Calculated properties

compound  system  functional  remark  isotropic hyperfine constant a_iso of vanadium-51 [MHz]  b(⁵¹V) (A_∥ = a + 2b) [MHz]
4H-SiC  complex formed by a vanadium-on-silicon substitution and a fluorine-on-carbon substitution, 4H polytype, charge +3, spin 1/2, on the quasi-cubic site of C and the quasi-cubic site of Si, about C1 symmetry, nucleus: V with 4 C at 1.89 to 2.18 Å and 3 Si at 2.56 to 2.62 Å, part of the defect and with the most spin  r²SCAN on HSE06 geometries  transition-metal guests' couplings missed their lab check; the orbital term is left out, and may be large  -43.7  -78.2